Ba2Ag2CoO2Se2 [I4/mmm], (100) surface, 8.1 Å film by SevenNet-0 (machine-learned potential) -> E_surf 0.6 J/m2
(110) CaAg2TeSe4 surface [Imma], film 11.3 angstroms in thickness by r2SCAN+rVV10 (remark: doubtful: it includes the strain energy of another functional's geometry) -> E_surf 0.4 J/m2
(001) V3Cu2 surface [I4/mmm], film 20.6 angstroms in thickness by PET-OMat-S (machine-learned potential) -> E_surf 1.9 J/m2
(100) Zr4N3 surface [I4/mmm], film 4.5 angstroms in thickness by PET-OMat-S (machine-learned potential) -> E_surf 1.4 J/m2
Sc2Zr2O7 [C2/m], (110) surface, 5.3 Å film by rigid-ion Morse (force field) -> E_surf 1.1 J/m2
(100) RbBaBr3 surface [Pmmn], film 9.8 angstroms in thickness by PBEsol+D3(BJ) -> E_surf 0.4 J/m2
TiB [Pnma], (110) surface, 4.1 Å film by r2SCAN -> E_surf 3.2 J/m2
(110) Co3Ni2Si5 surface [P4/mmm], film 7.9 angstroms in thickness by PBEsol -> E_surf 1.0 J/m2
(0001) Co3Ni2 surface [R-3m], film 10.0 angstroms in thickness by EAM (force field) -> E_surf 1.8 J/m2
(110) Y2RuCo surface [Fm-3m], film 14.1 angstroms in thickness by WC (remark: doubtful: it includes the strain energy of another functional's geometry) -> E_surf 1.8 J/m2
FeB4 [P63/mmc], (10-10) surface, 7.4 Å film by PET-OMat-S (machine-learned potential) -> E_surf 2.1 J/m2
(001) Ca2Pd6Ga surface [C2/m], film 5.9 angstroms in thickness by LDA (remark: doubtful: it includes the strain energy of another functional's geometry) -> E_surf 1.3 J/m2
(100) Zr2Co2Sn surface [Cmmm], film 5.8 angstroms in thickness by MACE-MPA-0 (machine-learned potential) -> E_surf 1.8 J/m2
(110) Ti4RuFe3 surface [P4/mmm], film 8.4 angstroms in thickness by SevenNet-0 (machine-learned potential) -> E_surf 1.8 J/m2
(100) VCoNi2Si5 surface [Imm2], film 7.6 angstroms in thickness by PET-OMat-S (machine-learned potential) -> E_surf 1.6 J/m2
Ti2GaC MAX phase [P63/mmc], (10-10) surface, 7.9 Å film by LDA (remark: doubtful: it includes the strain energy of another functional's geometry) -> E_surf 2.9 J/m2
(11-20) HfNbCSn surface [P-3m1], film 4.9 angstroms in thickness by r2SCAN+SOC (remark: doubtful: it includes the strain energy of another functional's geometry) -> E_surf 2.1 J/m2
SrCoSi [P4/nmm], (100) surface, 3.9 Å film by mBEEF (remark: doubtful: it includes the strain energy of another functional's geometry) -> E_surf 1.1 J/m2
(110) LaY4Au5 surface [P4/mmm], film 10.0 angstroms in thickness by PET-OMat-S (machine-learned potential) -> E_surf 0.8 J/m2
(10-10) MgPb2Se3 surface [P-3m1], film 3.6 angstroms in thickness by SevenNet-l3i5 (machine-learned potential) -> E_surf 0.4 J/m2
(100) Pb2OF2 surface [P42/nmc], film 16.3 angstroms in thickness by LDA (remark: doubtful: it includes the strain energy of another functional's geometry) -> E_surf 0.4 J/m2
(110) Pd2AuSn4 surface [C2/m], film 7.5 angstroms in thickness by vdW-DF-cx (remark: doubtful: it includes the strain energy of another functional's geometry) -> E_surf 0.9 J/m2
(100) Zr3Nb2N5 surface [C2/m], film 4.6 angstroms in thickness by r2SCAN -> E_surf 2.6 J/m2
Ti2CrCo [Fm-3m], (110) surface, 4.2 Å film by PBEsol -> E_surf 2.4 J/m2
CaGa2SiN4 [I-42m], (100) surface, 9.8 Å film by HSE06 -> E_surf 2.3 J/m2
(11-20) BaZn2Sb2 surface [P-3m1], film 9.1 angstroms in thickness by PET-OMAD-S (machine-learned potential) -> E_surf 0.4 J/m2
La5NiTe2 [Pbam], (010) surface, 18.8 Å film by LDA (remark: doubtful: it includes the strain energy of another functional's geometry) -> E_surf 0.9 J/m2
(10-10) SrLa2 surface [P-3m1], film 6.6 angstroms in thickness by PBEsol -> E_surf 0.7 J/m2
(11-20) Co2Ag3Cu surface [P3m1], film 8.1 angstroms in thickness by PBEsol -> E_surf 1.2 J/m2
(100) Ni4Au3 surface [I4/mmm], film 4.1 angstroms in thickness by HSE06 (remark: doubtful: it includes the strain energy of another functional's geometry) -> E_surf 1.1 J/m2
(001) NbIrB3 surface [Cmcm], film 4.7 angstroms in thickness by PBEsol -> E_surf 3.0 J/m2
Ti3PdAl2 [Cmmm], (100) surface, 5.7 Å film by PBEsol -> E_surf 2.0 J/m2